Crystal & Space group & Case & Theory & Remark & Result \\
\hline
InSb5Te9 & P3m1 & - & DFT-LDA & doubtful: it includes the strain energy of another functional's geometry & enthalpy of formation -0.12 eV per atom \\
(010)-oriented Cd$_2$MgTe$_3$ surface & Cc, #9 & film thickness 13.7 Å & HSE & - & E$_{vac}$ − E$_{VBM}$ 5.93 eV \\
Pt2Se3Te & P2/m & sheet, 1 layer & DFT-LDA & - & conduction band minimum below the vacuum level 4.98 eV \\
GaInS$_2$ & C2/c, #15 & - & GGA-PBEsol & - & Hill-averaged shear modulus G$_H$ 11.46 GPa; isotropic Young's modulus in the Voigt–Reuss–Hill (VRH) scheme 29.65 GPa; highest phonon frequency at q = 0 for the cell used in the calculation 387.3 cm^-1; polycrystalline P-wave velocity 2.964 km/s \\
(110)-oriented Au$_2$GdIn surface & Fm$\bar{3}$m, #225 & film thickness 7.3 Å & r²SCAN & - & work function 3.69 eV \\
PS$_2$Zr$_2$ & R$\bar{3}$m, #166 & sheet, layer count 1 & rVV10 & - & cleaving energy 0.42 J/m^2 \\
Ag$_4$Zr & I4/m, #87 & - & GGA-PBEsol & - & average volume per atom 17.4 Å³/atom \\
Zn3SeTe2 & P63mc & (10-10) surface, 3.6 Å film & GGA-PBEsol & - & conduction band minimum below the vacuum level 3.44 eV \\
InLaPo$_2$ & Amm2, #38 & Tl incorporated on the In sublattice, 1 in every 6 substituted & r²SCAN+rVV10+SOC & doubtful: it includes the strain energy of another functional's geometry & substitution energy 0.09 eV \\
(100)-oriented Ag$_2$Ga$_2$SSe$_3$ surface & C2, #5 & film thickness 10.9 Å & r²SCAN & - & surface energy γ 0.65 J/m^2 \\
Co$_{20}$FePd$_9$ & P31m, #157 & - & GGA-PBEsol & - & average DOS within approximately ±0.4 eV of the Fermi level 1.003 states/eV per atom; DOS spin polarization near E$_F$ -61.06 %; largest local magnetic moment (spin contribution) 2.927 μB \\
BaHO$_2$V & Pmmm, #47 & - & HSE & - & average DOS within approximately ±0.4 eV of the Fermi level 0.007 states/eV per atom; largest local magnetic moment (spin contribution) 1.575 μB \\
Cd6SSe4Te & C2 & - & GW (G₀W₀@r²SCAN) & - & calculated electronic band gap 1.50 eV \\
(001)-oriented B19 IrW surface & - & film thickness 19.2 Å & r²SCAN & - & average DOS within approximately ±0.2 eV of the Fermi level 0.703 states/eV per atom \\
SiO2 & P1 & - & r²SCAN & - & median optical transition energy 14.36 eV \\
Ba$_3$O$_9$Ti$_2$Zr & Amm2, #38 & S incorporated on the O sublattice (next to 1 Ti), 1 in every 18 substituted & SevenNet-l3i5 (machine-learned potential) & - & substitution energy 3.19 eV \\